Simulation summary

Calculations on diffusion of ruthenium in bulk rhodium with RPBE (remark: the same calculation in r2SCAN missed its lab check; not relaxed in its magnetic state) yield a sum of migration energy and any defect formation energy of 3.76 eV.
With r²SCAN+rVV10, we obtain for tetragonal P42/nmc ZrO2 co-doped with Al on 3.12% of cation sites and Cl on 1.56% of anion sites (fully relaxed, single Zr31AlO63Cl SQS) an effective CN of Al of 4.1, an average bond length lav of Al of 1.809 Å, an effective CN of Zr of 6.5, an average bond length lav of Zr of 2.150 Å, an effective CN of O of 3.2 and an average bond length lav of O of 2.133 Å.
With HSE06 ΔSCF, we obtain for an Al atom (bonded to 4 O at 1.66 to 1.92 Å; 2.3 Å from the defect's centre; 4.2 Å into the amorphous Al2O3 from the interface at the N face (000-1) of GaN) at interstitial H (charge +1; 2.1 Å into the amorphous Al2O3 from the interface at the N face (000-1) of GaN) in a stack of Al2O3-covered GaN(0001) (remark: atoms' shifts narrowly missed their lab check; one small model of the interface; the glass has partly ordered; includes a wider rearrangement of the stack; the frozen core made Al's shifts 12% off in test molecules) an Al 2p BE shift (reference: mean peak position inside the amorphous Al2O3, defect absent) of 0.27 eV.
Calculations on an N atom (in C4H12N2Zr; bonded to 2 C and Zr; one of 2 alike) of the adsorbed product of the step O-H* + O-Zr(NMe2)3* → (O)2Zr(NMe2)2* + HNMe2 (earlier: Zr(NMe2)4 binds at O-H and loses NMe2 as HNMe2) on hydroxylated hexagonal La2O3(0001), with 10.0 OH per nm² (coverage 0.83 per nm²) with HSE06 ΔSCF on r²SCAN+rVV10 geometries (remark: its lab check passed, but had no case like this; one of several forms of this termination; the surface is metastable, as it has a lower form; the product may have lower forms; a little less sure, as it converged slowly) yield a N 1s core-level binding energy (CLBE, from the surface's pre-adsorption vacuum level, aligned to one measured peak) of 400.95 eV.
With LAK on r²SCAN geometries, we obtain for an In atom (bonded to 6 O; 3.69 Å from the defect) at an O vacancy (charge 0; the missing O was bonded to 1 In, 2 Ga and 1 Zn; nearest metals Ga at 1.6 Å, Ga at 1.6 Å, In at 2.2 Å, Zn at 2.4 Å and In at 3.7 Å) in a-InGaZnO (In:Ga:Zn = 2:1:1) (remark: such values missed their lab check, which had only other elements; a learned potential made the glass) a ¹¹⁵In nuclear quadrupole coupling constant (C_Q) of -213 MHz.
With r²SCAN on r²SCAN+rVV10 geometries, we obtain for a surface O atom (bonded to H and Si, and to Mn of the adsorbate; donating an H bond to O; 0.3 Å below the adsorbate-free surface's top heavy atom) beside the adsorbed product of the step O-H* + Mn(MeCp)(CO)3 → O-Mn(CO)3* + MeCpH on α-cristobalite SiO2(101) slab with single (Q3) silanols at a coverage of 4.9 nm⁻² (adsorbed at a surface density of 0.61 × 10¹⁴ per cm²) (remark: the product may have lower forms) a Bader charge on O in the ground state of -1.47 e and a net Bader charge of the core-ionized oxygen atom, core-hole charge included of -0.95 e.
With RPBE//rev-vdW-DF2, we obtain for RuF5 adsorbed on Ru(0001) precovered with 15.7 Zn per nm² (1.02 nm² cell) (remark: the same calculation in rev-vdW-DF2 missed its lab check on clean surfaces; an adsorbed state may be short-lived; it may split as it lands) an Ead (negative = bound) of -1.39 eV and a change in adsorbate binding energy from the clean surface (positive = weakened, negative = strengthened) of 1.43 eV.
Calculations on an O atom (bonded to C; O-C 1.17 Å; one of 2 alike) of intact adsorbed Mo(CO)6 on bare Pd(111) surface (adsorbed at a surface density of 0.95 × 10¹⁴ per cm²) with r²SCAN+rVV10 (remark: at best metastable, as a reacted form is lower) yield a vertical position with respect to the top non-H surface atom prior to adsorption of 2.7 Å.
Calculations on the O atom (of those within 4 Å) whose 1s level changes most at interstitial H (charge -1) in non-crystalline Ga-Zn oxide of metal composition Ga:Zn = 1:1 with r²SCAN (remark: such values missed their lab check; a learned potential made the glass; some sites aren't minima in HSE06; some sites include a lasting rearrangement of the glass; most sites probably have a lower form) yield an unsigned ¹⁷O QCC (C_Q), avg. of the 8 O(1 Ga, 2 Zn) sites of 4.27 MHz and an unsigned ¹⁷O QCC (C_Q), avg. of the 6 O(1 Ga, 3 Zn) sites of 3.30 MHz.
With r²SCAN+rVV10, we obtain for NH2 adsorbed on Pt(111), with a quarter layer of O in fcc hollows (2×2) (coverage 0.94 per nm², intact) a net charge of the adsorbed species by Bader partitioning of -0.13 e, an adsorbate-induced work function change of -0.54 eV and an adsorbate spin magnetic moment from Hirshfeld partitioning (absolute value) of 0.00 μ_B.
With rev-vdW-DF2, we obtain for tmm adsorbed on Al-terminated NiAl(100) (tmm: trimethylenemethane) (remark: this method missed its lab check) a formation energy with CH4(g) and H2(g) as reference states of 1.72 eV.
Calculations on thermal ALD of TiSi2 on Si-terminated C54-TiSi2(111) from Ti(N(CH3)2)2Cl2, then Si3H8 (doses: 10 Pa for 2 s then 100 Pa for 10 s, with 5 s purges) with a mean-field microkinetic model on rev-vdW-DF2 (worse than guessing on published processes) (remark: this model missed its lab check; growth from the precursor alone may be false; the model has no sink for the precursor's carbon, so any that stays limits growth; some by-products' volatility is assumed; saturation is unsure, as dense layers rebuild the surface; no growth of TiSi2, with solid SiC favoured; that may be false, as this functional puts deposition too far uphill; the precursor alone deposits more if its residues can form a compound) yield a net Si growth per cycle at 300 °C of 0.00 atoms/nm², a net Ti growth per cycle at 300 °C of 0.00 atoms/nm², a net Si growth per cycle at 400 °C of 0.0097 atoms/nm² and a net Ti growth per cycle at 400 °C of 0.00 atoms/nm².